According to HSE06, InO (indium oxide) [#139] (at p = 8 GPa) has a calculated band gap of 2.21 eV. According to optB88-vdW, intermetallic CaAg3Ga [#107] has a density of states within about 0.2 eV of the Fermi level of 0.422 states/eV per atom. At the HSEsol level, intermetallic La2PtAl3 [#166] (at p = 0.5 GPa) shows a density of states within about 0.2 eV of the Fermi level of 0.427 states/eV per atom. At the r2SCAN level, CsScGeBr6 [P312] (at 2 GPa) shows a volume of 34.0 Å³ per atom. According to HSE06, SrIn2P2 (strontium indium phosphide) [#194] (remark: doubtful: it includes the strain energy of another functional's geometry) has a formation energy of -0.70 eV per atom. At the r2SCAN level, ScIn2GaO6 (scandium indium gallium oxide) [#187] shows an electron effective mass of 0.27 electron masses. According to HSE06, intermetallic NiRu3 [#12] has a formation energy of 0.24 eV per atom. According to optPBE-vdW, InHfIr2 [I4/mmm] has a volume of 17.3 Å³ per atom. At the SOGGA level, MgSiN2 [R-3m] shows a density of states within about 0.2 eV of the Fermi level of 0.078 states/eV per atom. At the PBEsol level, ScAlO3 (scandium aluminum oxide) [#148] shows a static dielectric constant of 15.6. According to SG4, Zn2Pb2BiAsSb2 [#1] has a density of states within about 0.4 eV of the Fermi level of 0.224 states/eV per atom and an energy of mixing from ZnPbAsSb and ZnPbBiSb in the Cc structure of 2.265 meV/atom. According to r2SCAN, K2AgTlI4 (potassium silver thallium iodide) [#10] has a calculated band gap of 3.05 eV.